Calculated properties

With DFT-r2SCAN, we obtain for monoclinic ZrNbMoN5 (space group P21/c) an E_form of -0.99 eV/atom.